Computed values

## B-Ta₂O₅, substitutional cobalt impurity at the tantalum site
HSE results
remark: less sure for a partly filled d or f shell; an unsure finite-size correction; the host's gap is unsure; this method missed its lab check
(4+/6+) defect level above the top of the valence band: 0.71 eV
(4+/6+) defect level below the bottom of the conduction band: 4.04 eV

## α-quartz SiO2 (space group P3221), B on Si's site next to interstitial Cu, net spin 1 μB at charge +1 and 0 μB at charge 0
DD-r2SCAN results
(0/+) defect level above the top of the valence band: 4.81 eV
(0/+) defect level below the bottom of the conduction band: 5.77 eV

## Si₂CN₄ (space group Aea2), substitutional rhenium impurity at the carbon site
HSE results
remark: spin-orbit coupling matters here, and is left out; less sure for a partly filled d or f shell; a charge may not be stable; the carriers may be the host's own; the host's gap may be too narrow
(2+/3+) defect level above the top of the valence band: 0.27 eV
(2+/3+) defect level below the bottom of the conduction band: 5.51 eV
(2-/-) defect level above the top of the valence band: 4.62 eV
(2-/-) defect level below the bottom of the conduction band: 1.16 eV
(3-/2-) defect level above the top of the valence band: 4.67 eV
(3-/2-) defect level below the bottom of the conduction band: 1.11 eV

## Ir atom inserted into amorphous GeSe₂, averaged over cells with only the lowest-energy site of each counted
PBEsol on r2SCAN geometries results
remark: not checked against measurements; a learned potential made the glass; the guest binds to a flaw of the glass in some cells; inside a band
(+/2+) defect level above the top of the valence band: -0.38 eV

## 2H-MoSe₂, substitutional iodine impurity at the selenium site
HSE results
remark: not converged with the cell's size; a charge may not be stable; this method missed its lab check
(-/0) defect level above the top of the valence band: 1.36 eV
(-/0) defect level below the bottom of the conduction band: 0.05 eV

## rutile TiO2 (space group P42/mnm), F on O's site, net spin 0 μB at charge +1 and 1 μB at charge 0
HSE results
remark: depends on the cell's size
(0/+) defect level above the top of the valence band: 3.13 eV
(0/+) defect level below the bottom of the conduction band: 0.29 eV

## Co atom inserted into amorphous Zr₂Al₂O₇, averaged over cells with only the lowest-energy site of each counted
PBEsol on r2SCAN geometries results
remark: not checked against measurements; a learned potential made the glass; this method may prefer other sites
(-/+) defect level above the top of the valence band: 2.92 eV

## GaAl₇N₈ (space group Cm), tantalum interstitial, chemically ordered alloy
DD-RSH-CAM results
remark: a lower state may be missing; spin-orbit coupling matters here, and is left out; less sure for a partly filled d or f shell; an unsure finite-size correction; this method missed its lab check
(3+/5+) defect level above the top of the valence band: 1.92 eV

## HfZrO₄ (space group Pc), defect pair of a substitutional aluminum impurity at the zirconium site and a substitutional tantalum impurity at the hafnium site, chemically ordered alloy, most stable configuration at every charge state
r²SCAN results
remark: its two charges lie on unlike sites or axes; not checked against measurements
(-/0) defect level above the top of the valence band: 4.18 eV
pressure dependence of the (0/-1) level above E_V, d(E_T − E_V)/dP: 6 meV/GPa
pressure coefficient of E_C − ε(0/-1): 7 meV/GPa

## luzonite Ga3AlAs4 (space group P-43m), C on Al's site, an ordered alloy
DD-RSH-CAM results
remark: a charge may not be stable; this method missed its lab check
(0/+) defect level above the top of the valence band: 1.26 eV
(0/+) defect level below the bottom of the conduction band: 0.63 eV
(-/0) defect level above the top of the valence band: 1.47 eV
(-/0) defect level below the bottom of the conduction band: 0.42 eV

## inverse spinel Zn₂SnO₄ (space group P4₁22), substitutional beryllium impurity at the zinc site, site 4a, first coordination shell 6 × O, average site–O distance 2.13 Å
HSE results
remark: a charge may not be stable; the carriers may be the host's own; the host's gap may be too narrow
(+/2+) defect level above the top of the valence band: 0.38 eV
(+/2+) defect level below the bottom of the conduction band: 2.93 eV

## ZnTe (space group F-43m), defect pair of a vacancy on the zinc sublattice and a hydrogen interstitial, lowest-energy structure taken separately for each charge
r²SCAN results
remark: not checked against measurements
(-/0) defect level above the top of the valence band: 0.06 eV
pressure dependence of the (0/-1) level above E_V, d(E_T − E_V)/dP: -7 meV/GPa
pressure coefficient of E_C − ε(0/-1): 108 meV/GPa

## Ge₄SeS₃ (space group P-1), substitutional hafnium impurity at the germanium site, atomically ordered alloy, substitution at the 2i Wyckoff site, 3 neighbouring S atoms, average site–S distance 2.44 Å
DD-RSH-CAM results
remark: spin-orbit coupling matters here, and is left out; a less sure level; less sure for a partly filled d or f shell
(+/2+) defect level above the top of the valence band: 0.85 eV
(+/2+) defect level below the bottom of the conduction band: 0.72 eV
(0/+) defect level above the top of the valence band: 1.13 eV
(0/+) defect level below the bottom of the conduction band: 0.44 eV

## rutile GeO₂, substitutional arsenic impurity at the germanium site, N↑ − N↓ equivalent to 1 μB at q = 0 and 0 μB at q = -1
HSE results
remark: one charge is never the lowest (negative U)
(-/0) defect level above the top of the valence band: 3.41 eV
(-/0) defect level below the bottom of the conduction band: 0.36 eV

## zircon-type HfSiO₄, nickel interstitial
r2SCAN with HSE06 band edges results
remark: a lower state may be missing; less sure for a partly filled d or f shell; the host's gap may be too narrow
(+/2+) defect level above the top of the valence band: 3.36 eV
(+/2+) defect level below the bottom of the conduction band: 3.89 eV
(0/+) defect level above the top of the valence band: 4.54 eV
(0/+) defect level below the bottom of the conduction band: 2.71 eV
(2-/0) defect level above the top of the valence band: 5.88 eV
(2-/0) defect level below the bottom of the conduction band: 1.36 eV

## sapphire (Al₂O₃), defect pair of a substitutional silicon impurity at the aluminum site and a substitutional yttrium impurity at the aluminum site, lowest-energy structure taken separately for each charge
r²SCAN results
remark: not checked against measurements
(-/+) defect level above the top of the valence band: 5.88 eV
pressure dependence of the (+1/-1) level above E_V, d(E_T − E_V)/dP: 43 meV/GPa
pressure coefficient of E_C − ε(+1/-1): 6 meV/GPa

## B-Nb2O5 (space group C2/c), Sn on Nb's site
r2SCAN with HSE06 band edges results
remark: the host's gap is unsure; the carriers probably lie mostly on the host's atoms; this method missed its lab check
(-/+) defect level above the top of the valence band: 1.15 eV
(-/+) defect level below the bottom of the conduction band: 2.91 eV

## monoclinic HfO2 (space group P21/c), Nb on Hf's site next to Sn on Hf's site, in its lowest form at each charge
DD-r2SCAN results
remark: its two charges lie on unlike sites or axes; not checked against measurements
(0/+) defect level above the top of the valence band: 4.18 eV
pressure dependence of the (+1/0) level above E_V, d(E_T − E_V)/dP: 16 meV/GPa
pressure coefficient of E_C − ε(+1/0): -8 meV/GPa

## an adatom of Mn on free-standing monolayer 2H-MoS2
r2SCAN+rVV10 + SOC results
remark: such values missed their lab check
(+/2+) defect level above the top of the valence band: -0.44 eV
(+/2+) defect level below the bottom of the conduction band: 2.17 eV
vacuum-referenced (+2/+1) charge transition level: -6.56 eV
(0/+) defect level above the top of the valence band: 1.28 eV
(0/+) defect level below the bottom of the conduction band: 0.45 eV
vacuum-referenced (+1/0) charge transition level: -4.84 eV

## BN (space group F-43m), Bi on B's site
HSE results
remark: spin-orbit coupling matters here, and is left out; not converged with the cell's size; the host's gap may be too narrow
(+/2+) defect level above the top of the valence band: 2.73 eV
(+/2+) defect level below the bottom of the conduction band: 3.06 eV
(0/+) defect level above the top of the valence band: 3.96 eV
(0/+) defect level below the bottom of the conduction band: 1.83 eV

## wurtzite GaN (space group P6₃mc), defect pair of a substitutional beryllium impurity at the gallium site and a vacancy on the nitrogen sublattice, N↑ − N↓ equivalent to 1 μB at q = +1 and 0 μB at q = 0
HSE results
remark: one charge is never the lowest (negative U)
(0/+) defect level above the top of the valence band: 0.90 eV
(0/+) defect level below the bottom of the conduction band: 2.31 eV

## InAl7N8 (space group Cm), Li on In's site, an ordered alloy
HSE results
remark: the host's gap may be too narrow
(0/+) defect level above the top of the valence band: 0.52 eV
(0/+) defect level below the bottom of the conduction band: 4.02 eV
(-/0) defect level above the top of the valence band: 1.12 eV
(-/0) defect level below the bottom of the conduction band: 3.42 eV
(2-/-) defect level above the top of the valence band: 1.78 eV
(2-/-) defect level below the bottom of the conduction band: 2.76 eV

## hexagonal CdSe, substitutional bismuth impurity at the cadmium site
DD-RSH-CAM results
remark: spin-orbit coupling matters here, and is left out; not converged with the cell's size; a charge may not be stable
(+/2+) defect level above the top of the valence band: 0.10 eV
(+/2+) defect level below the bottom of the conduction band: 2.00 eV

## MgZn7Se8 (space group F-43m), interstitial B, an ordered alloy
DD-RSH-CAM results
remark: a lower state may be missing; this method missed its lab check
(0/+) defect level above the top of the valence band: 2.34 eV
(0/+) defect level below the bottom of the conduction band: 0.86 eV
(-/0) defect level above the top of the valence band: 2.75 eV
(-/0) defect level below the bottom of the conduction band: 0.45 eV

## ZrSiO₄ (space group I4₁/amd), substitutional rhenium impurity at the silicon site
HSE results
remark: spin-orbit coupling matters here, and is left out; less sure for a partly filled d or f shell; the host's gap may be too narrow
(-/0) defect level above the top of the valence band: 5.08 eV
(-/0) defect level below the bottom of the conduction band: 1.38 eV
(3-/-) defect level above the top of the valence band: 5.63 eV
(3-/-) defect level below the bottom of the conduction band: 0.83 eV

## tetragonal SrTiO₃ (space group I4/mcm), substitutional osmium impurity at the titanium site, N↑ − N↓ equivalent to 0 μB at q = +4 and 1 μB at q = +3
HSE results
remark: depends on the cell's size; may include a distortion of the host itself
(3+/4+) defect level above the top of the valence band: 0.74 eV
(3+/4+) defect level below the bottom of the conduction band: 2.62 eV

## interstitial Sb atom in organosilicate glass (SiCOH) with one methyl per three Si atoms, averaged over cells with only the lowest-energy site of each counted
HSE06 on r2SCAN geometries results
remark: not checked against measurements; the glass is a bond-switching model
(+/2+) defect level above the top of the valence band: 1.25 eV
(0/+) defect level above the top of the valence band: 3.15 eV
(-/0) defect level above the top of the valence band: 5.61 eV

## CuAu-I GaAlAs₂, substitutional vanadium impurity at the aluminum site, chemically ordered alloy
r2SCAN with HSE06 band edges results
remark: less sure for a partly filled d or f shell; this method missed its lab check
(-/0) defect level above the top of the valence band: 1.59 eV
(-/0) defect level below the bottom of the conduction band: 0.26 eV

## wurtzite InN (space group P6₃mc), substitutional rhodium impurity at the indium site
r2SCAN with HSE06 band edges + a hydrogenic model with r2SCAN's band mass results
remark: an unsure finite-size correction; less sure for a partly filled d or f shell; this method missed its lab check
(+/2+) defect level above the top of the valence band: 0.66 eV
(+/2+) defect level below the bottom of the conduction band: 0.02 eV
(0/+) defect level above the top of the valence band: 0.67 eV
(0/+) defect level below the bottom of the conduction band: 0.01 eV

## cubic Y₂O₃ (space group Ia-3), substitutional nickel impurity at the yttrium site, 6-coordinate Y site, mean Y–O bond length 2.28 Å, spin-only moments 2 μB (charge -1) and 1 μB (charge -2), charge -1 in a higher-lying local minimum
HISS results
remark: this method missed its lab check
(2-/-) defect level above the top of the valence band: 5.08 eV
(2-/-) defect level below the bottom of the conduction band: 1.34 eV

## an adatom of Cl on free-standing monolayer 2H-WTe2
r2SCAN+rVV10 results
remark: such values missed their lab check
(0/+) defect level above the top of the valence band: 0.10 eV
(0/+) defect level below the bottom of the conduction band: 1.08 eV
vacuum-referenced (+1/0) charge transition level: -4.78 eV
(-/0) defect level above the top of the valence band: 0.37 eV
(-/0) defect level below the bottom of the conduction band: 0.81 eV
vacuum-referenced (0/-1) charge transition level: -4.51 eV

## GaAl3P4 (space group P-43m), Fe on Al's site, an ordered alloy
DD-RSH-CAM results
remark: less sure for a partly filled d or f shell; this method missed its lab check
(-/0) defect level above the top of the valence band: 1.18 eV
(-/0) defect level below the bottom of the conduction band: 1.28 eV